Simulation summary

r2SCAN+U gives monoclinic NiCa2TeO6 in P2_1/c a theoretical band gap of 3.28 eV.
DFT (r2SCAN) predicts that AcCo2As2 in I4/mmm has a formation energy of -0.70 eV/atom.